a parallel bilayer of WS2 in AbA AbA stacking (under a vertical pressure of 0.5 GPa, sites lettered from the bottom, anions in capitals) was studied in r2SCAN+rVV10 (remark: not checked against measurements), where its stacking energy (enthalpy) relative to AbA BcB equals 81.31 meV per unit cell and its interlayer distance between facing atomic planes equals 3.634 Å.